Simulation summary

ZnHgS<sub>2</sub> in R3m, rhombohedral, neutral antisite Hg on the Zn sublattice, 28-site supercell; evGW0@r2SCAN; computed widest gap in the density of states around E<sub>F</sub>: 0.907 eV; computed HOMO-LUMO gap: 0.907 eV
Ca<sub>4</sub>NAsTe in Cmcm, orthorhombic, S atom occupying an As lattice site, 1 out of 4; DFT (PBEsol); substitutional energy: -0.5 eV